GGA-PBE predicts that ordered Hf$_{0.25}$Ti$_{0.75}$Si (P2$_1$/m, no. 11) (P21/m order with 30% unlike pairs) has a formation energy from the elements of -0.8 eV/atom.

GGA-PBEsol gives InScGaAlS$_6$ (R3, no. 146) a formation energy from the elements of -1.0 eV/atom.

PBE+D3(BJ) predicts that PbSi$_3$C$_4$ (Pmm2, no. 25) has a formation energy from the elements of 0.3 eV/atom.

GGA-PBE predicts that TmNiAl$_4$ (Cmcm, no. 63) has a formation energy from the elements of -0.5 eV/atom.